First-principles data

Q: What does r2SCAN+rVV10 give for a surface Si atom (bonded to 3 Co and Si, and to N of the adsorbate; 0.1 Å above the adsorbate-free surface's top heavy atom) beside reacted SiH2(NHtBu)2 (split into C8H21N2Si (on Co and Si) and H (on Co and Si)) on clean CoSi<sub>2</sub>(111) surface with Si–Co–Si trilayer termination (coverage 0.91 per nm²) (remark: other products may be lower)?
A: The shortest bond length Si-Co is 2.27 Å, the longest bond length Si-Co is 2.31 Å, the bond length Si-Si is 2.61 Å and the bond length Si-N (to the adsorbate) is 1.96 Å.